[r²SCAN+rVV10] Ag2PdP2O7 (C2/c), (110) surface: surface energy = 0.60 J/m2
[DD-r²SCANH with spin-orbit coupling] Cu2HgSiSeS3 (#8): excess of the least direct gap over the band gap by DD-r2SCANH = 0.00 eV